Computed values

With DFT-r2SCAN, we obtain for an O vacancy near the o-Hf0.5Zr0.5O2(100)/a-SiO2 interface (in orthorhombic Hf0.5Zr0.5O2, 4.5 Å from interface 2, at a mixed 1Hf/2Zr coordinated site) (remark: one site in one model; a metastable level in HSE06; the same calculation in HSE06 missed its lab check) a defect charge transition energy (0/-1) above the valence band edge of orthorhombic Hf0.5Zr0.5O2 of 4.24 eV and a defect charge transition energy (-1/-2) above the valence band edge of orthorhombic Hf0.5Zr0.5O2 of 4.30 eV.